Q: What does DFT-PBEsol give for rock-salt VC?
A: The near-Fermi-level density of states (DOS, window half-width ≈ 0.2 eV) is 0.552 states/eV per atom and the mean Fermi velocity ⟨vF⟩ is 4.753 10⁵ m/s.

Q: What does optB86b-vdW give for NiPtFe (P3m1) (+3% biaxial strain in the (0001) plane, other dimensions held)?
A: The near-Fermi-level density of states (DOS, window half-width ≈ 0.2 eV) is 0.997 states/eV per atom, the mean Fermi velocity ⟨vF⟩ is 3.524 10⁵ m/s, the spin polarization near the Fermi level is -61.70 %, the maximum local spin moment is 2.868 μ_B, the strain energy per atom is 33.99 meV atom⁻¹ and the direction-averaged in-plane stress σip (positive for tension) is 12.89 GPa.

Task: estimate the optB88-vdW result for NbTa₅C₃ (Cm) (-3% biaxial strain in the (100) plane, other dimensions held).
Answer: near-Fermi-level density of states (DOS, window half-width ≈ 0.2 eV) 0.254 states/eV per atom

Q: What does PW91 give for an atomically thin sheet of ReMoSe₄ (+0.75% biaxial strain in its plane)?
A: The near-Fermi-level density of states (DOS, window half-width ≈ 0.2 eV) is 0.451 states/eV per atom.

Q: What does SCAN give for TaSiC₂ (R3m)?
A: The near-Fermi-level density of states (DOS, window half-width ≈ 0.2 eV) is 0.369 states/eV per atom and the mean Fermi velocity ⟨vF⟩ is 3.770 10⁵ m/s.

Q: What does LAK give for NbMoSe₄ (P6̄m2) (at 8 GPa)?
A: The near-Fermi-level density of states (DOS, window half-width ≈ 0.2 eV) is 0.406 states/eV per atom.

Task: estimate the DFT-PBE result for AgLaO₃ (Pm3̄m) (at 5 GPa).
Answer: near-Fermi-level density of states (DOS, window half-width ≈ 0.2 eV) 0.175 states/eV per atom

Task: estimate the DFT-PBE result for WSe₃ (P4/nmm) (remark: doubtful).
Answer: near-Fermi-level density of states (DOS, window half-width ≈ 0.2 eV) 0.311 states/eV per atom

Q: What does SCAN give for RhHfGe (P6̄2m) (at 8 GPa)?
A: The near-Fermi-level density of states (DOS, window half-width ≈ 0.2 eV) is 0.563 states/eV per atom.

Task: estimate the MS2 result for TaZr₂TiSi₄ (Pmm2).
Answer: near-Fermi-level density of states (DOS, window half-width ≈ 0.2 eV) 0.530 states/eV per atom

Q: What does optB88-vdW give for Al₂NbTi (Fm3̄m) (on the lattice of TiNbRu2)?
A: The near-Fermi-level density of states (DOS, window half-width ≈ 0.2 eV) is 0.918 states/eV per atom and the mean Fermi velocity ⟨vF⟩ is 3.531 10⁵ m/s.

Q: What does DFT-PBEsol give for NiZnGa4 (C2/m)?
A: The near-Fermi-level density of states (DOS, window half-width ≈ 0.2 eV) is 0.316 states/eV per atom.

Task: estimate the DFT (LDA) result for rutile VO2 (P42/mnm).
Answer: near-Fermi-level density of states (DOS, window half-width ≈ 0.2 eV) 0.671 states/eV per atom, spin polarization near the Fermi level 43.36 % and maximum local spin moment 0.835 μ_B

Task: estimate the DFT-r2SCAN result for Mg₃AuAg₂Y₃ (Amm2).
Answer: near-Fermi-level density of states (DOS, window half-width ≈ 0.2 eV) 0.883 states/eV per atom

Task: estimate the DFT-r2SCAN result for WMoN2 (P63/mmc).
Answer: near-Fermi-level density of states (DOS, window half-width ≈ 0.2 eV) 0.328 states/eV per atom

Task: estimate the DFT-PBEsol result for Al₄Ni₃ (C2/m) (-0.5% uniaxial strain along [010]).
Answer: near-Fermi-level density of states (DOS, window half-width ≈ 0.2 eV) 0.492 states/eV per atom

Q: What does PBE+rVV10L give for TaRuCoNi (F-43m)?
A: The near-Fermi-level density of states (DOS, window half-width ≈ 0.2 eV) is 1.056 states/eV per atom, the mean Fermi velocity ⟨vF⟩ is 1.624 10⁵ m/s, the spin polarization near the Fermi level is -75.42 % and the maximum local spin moment is 1.624 μ_B.

Q: What does DFT (LDA) give for SbGa2AlN4 (Pm) (remark: doubtful)?
A: The near-Fermi-level density of states (DOS, window half-width ≈ 0.2 eV) is 0.065 states/eV per atom.

Task: estimate the DFT (LDA) result for ZnBC (P6̄m2).
Answer: near-Fermi-level density of states (DOS, window half-width ≈ 0.2 eV) 0.262 states/eV per atom and mean Fermi velocity ⟨vF⟩ 9.572 10⁵ m/s

Task: estimate the DFT-PBEsol result for rutile NbO2 (P42/mnm).
Answer: near-Fermi-level density of states (DOS, window half-width ≈ 0.2 eV) 0.518 states/eV per atom

Q: What does DFT (LDA) give for Co3Sn3Si (Cm) (+2% biaxial strain in the (001) plane)?
A: The near-Fermi-level density of states (DOS, window half-width ≈ 0.2 eV) is 0.614 states/eV per atom, the strain energy per atom is 6.655 meV atom⁻¹ and the direction-averaged in-plane stress σip (positive for tension) is 3.132 GPa.

Task: estimate the DFT-r2SCAN result for A15 GaMo₃ (Pm3̄n).
Answer: near-Fermi-level density of states (DOS, window half-width ≈ 0.2 eV) 0.439 states/eV per atom

Task: estimate the DFT-PBE result for Fe₂PAsSe₆ (Cm).
Answer: near-Fermi-level density of states (DOS, window half-width ≈ 0.2 eV) 0.723 states/eV per atom

Q: What does DFT-PBE give for L21 SnCuNi₂ (+1.2% uniaxial strain along [111])?
A: The near-Fermi-level density of states (DOS, window half-width ≈ 0.2 eV) is 0.566 states/eV per atom, the mean Fermi velocity ⟨vF⟩ is 6.010 10⁵ m/s, the strain energy per atom is 1.179 meV atom⁻¹ and the σ (uniaxial, tension positive) is 2.379 GPa.